Calculated properties

At the r²SCAN level, the (110) face of hafnium monosulfide in I41md, tetragonal (3.6 Å thin film) shows a work function of 3.13 eV.
At the PBEsol level, the (100) surface of Ni8SnAs2 in P-1 (8.2 Å film) shows a work function of 4.76 eV.
According to HSE06, the (100) face of intermetallic Y2ScAu in Imm2, orthorhombic (7.1 Å thin film) has a work function of 3.16 eV.
At the PBEsol level, a (110) surface slab of intermetallic VRu (about 8 Å thick, with manganese in place of the outermost ruthenium) (remark: doubtful) shows a work function of 4.57 eV.